[r2SCAN+rVV10] clean (10-10) surface of InN, reaction AlCH3(g) → AlCH3* (adsorption of a growth species), 1.61 nm² supercell (remark: not checked against measurements): adsorption energy (negative values indicate binding) = -4.25 eV